Computed values

(11-20)-oriented silver tin diselenide surface (space group R-3m), film 8.1 angstroms in thickness; DFT-PBE; ionization potential 5.05 eV
Ge3Sn2SiN8 (space group C2); MACE-MPA-0 (machine-learned potential); formation energy -0.11 eV/atom
ScInGa2O6 (space group R3), Cd substituting for In, 1 in 4; optB88-vdW (remark: doubtful: it includes the strain energy of another functional's geometry); substitution energy 2.57 eV
t-zirconia, neutral O_i, 48-atom simulation cell; DFT-PBEsol; calculated widest gap near the Fermi level 4.002 eV; calculated gap between filled and empty levels 4.002 eV [lab value: undoped ZrO2 (tetragonal, P42/nmc): band gap 5.8 eV]